First-principles data

[HSE06] FrHPo in Amm2: theoretical band-gap energy = 0.0 eV